ordered Ge$_{0.5}$Si$_{0.5}$O$_2$ (space group P$\bar{6}$m2, #187), under 8 GPa pressure
functional: DFT-r2SCAN
conduction-band effective mass: 0.57 m0

GeSiN$_2$O (space group Cc, #9)
functional: BLYP
conduction-band effective mass: 0.51 m0

rhombohedral NaNbO$_3$ (space group R3c, #161), -1.5% axial strain in the [0001] direction
functional: DFT-PBE
remark: doubtful
conduction-band effective mass: 0.97 m0

WMoS$_2$Se$_2$ (space group Pm, #6), (001)-plane biaxial strain: +3%
functional: GFN1-xTB (tight binding)
conduction-band effective mass: 0.93 m0

Li2CdSiSe4 (space group I-4), -1.2% biaxial strain in the (001) plane
functional: DFT-PBEsol
conduction-band effective mass: 0.25 m0

TiSiC$_2$ (space group P3m1, #156), (0001)-plane biaxial strain: +1%
functional: DFT (LDA)
conduction-band effective mass: 0.84 m0

PbSrSn2O6 (space group Fm-3m)
functional: DFT-r2SCAN
conduction-band effective mass: 0.25 m0

Ca$_2$ScTaO$_6$ (space group P4/mmm, #123)
functional: DFT (LDA)
remark: doubtful
conduction-band effective mass: 0.40 m0

ordered CdS$_{0.6}$Se$_{0.4}$ (space group R3m, #160), (0001)-plane biaxial strain: +2%
functional: DFT (LDA)
conduction-band effective mass: 0.06 m0

Sn6MgZnO8, sheet, +4% biaxial strain in its plane
functional: DFT-r2SCAN
conduction-band effective mass: 0.51 m0

CrSBr (space group Pmmn, #59)
functional: DFT-r2SCAN
remark: doubtful
conduction-band effective mass: 0.65 m0

Sn$_2$Ge$_6$Se$_5$Te$_3$ (space group Pm, #6)
functional: rVV10
remark: doubtful
conduction-band effective mass: 0.26 m0